DFT (r2SCAN) gives monoclinic NiSc<sub>2</sub>Ge<sub>2</sub> (C2/m) a DOS at E<sub>F</sub> of 0.49 per eV per atom.